Simulation summary

According to PBEsol+DMFT, a magnesium atom occupying an aluminum lattice site (MgAl) in A15 Mo3Al (No. 223) (1 out of 8) has a largest persistent d-electron local moment in the paramagnet of 0.060 μB and a largest instantaneous d-shell magnetic moment of 1.760 μB.
According to PBEsol+DMFT, a neutral nitrogen interstitial (N_i) in W3CrCN3 (No. 156) (32-atom supercell) has a largest persistent d-electron local moment in the paramagnet of 0.359 μB and a largest instantaneous d-shell magnetic moment of 1.966 μB.
At the PBEsol+DMFT level, Fe3Ir (No. 225) shows a largest persistent d-electron local moment in the paramagnet of 2.436 μB and a largest instantaneous d-shell magnetic moment of 2.708 μB.
According to PBEsol+DMFT, In3FeIr4O14 (No. 166) has a largest persistent d-electron local moment in the paramagnet of 4.702 μB and a largest instantaneous d-shell magnetic moment of 4.736 μB.
According to PBEsol+DMFT, TiCoNi2Si2 (No. 11) has a largest persistent d-electron local moment in the paramagnet of 0.186 μB and a largest instantaneous d-shell magnetic moment of 1.621 μB.
According to PBEsol+DMFT, Ba4IrRh3Sb4F4 (No. 121) has a largest persistent d-electron local moment in the paramagnet of 0.105 μB, a largest instantaneous d-shell magnetic moment of 1.091 μB and a ratio of the quasiparticle effective mass to the band mass of 1.066.
At the PBEsol+DMFT level, Ni substituting for Mg in Mg2GeO4 (I41/amd) (1 in 8) shows a largest persistent d-electron local moment in the paramagnet of 1.866 μB and a largest instantaneous d-shell magnetic moment of 1.902 μB.
At the PBEsol+DMFT level, Ti6PtSn (No. 200) shows a largest persistent d-electron local moment in the paramagnet of 0.192 μB and a largest instantaneous d-shell magnetic moment of 1.664 μB.
According to PBEsol+DMFT, CrN (I4/mmm) has a largest persistent d-electron local moment in the paramagnet of 2.754 μB and a largest instantaneous d-shell magnetic moment of 2.982 μB.
At the PBEsol+DMFT level, a neutral sulfur monovacancy (VS) (site 2 of 2) in Y2MnZrS6 (No. 146) (30-atom supercell) shows a largest persistent d-electron local moment in the paramagnet of 4.751 μB and a largest instantaneous d-shell magnetic moment of 4.778 μB.
At the PBEsol+DMFT level, Ag2BaFeV2O8 (P-3m1) shows a largest persistent d-electron local moment in the paramagnet of 3.756 μB and a largest instantaneous d-shell magnetic moment of 3.799 μB.
At the PBEsol+DMFT level, a neutral H interstitial in FeCo2PtN (P4/mmm) (30-atom cell) shows a largest persistent d-electron local moment in the paramagnet of 2.474 μB and a largest instantaneous d-shell magnetic moment of 2.746 μB.